Ca-substituted perovskite SrTiO<sub>3</sub> (3 Ca on Sr sites per 8 formula units), single SQS, zero stress, space group Pm, pseudocubic axes a ≤ b ≤ c by r2SCAN+rVV10 (remark: this method missed its lab check; the perovskite cell's tilts and polarity may come from its cation order; the cell is polar, so this may be a frozen ferroelectric's response; omits the quantum motion that keeps real SrTiO3 non-polar) => relative contribution of the soft mode to the lattice dielectric constant along c 0.13